First-principles data

At the DFT (PBEsol) level, Ag<sub>3</sub>Au<sub>2</sub>CuSn<sub>6</sub> (space group No. 148) (remark: doubtful: the cell and its end members may not have kept one structure) shows an energy of mixing from Au5CuSn6 and Ag5CuSn6 in the R-3 structure of -15.19 meV/atom.

According to optB88-vdW, AgAu<sub>4</sub>CuSn<sub>6</sub> (space group No. 146) (remark: doubtful: it includes the strain energy of another functional's geometry) has an energy of mixing from Au5CuSn6 and Ag5CuSn6 in the R-3 structure of -0.056 meV/atom.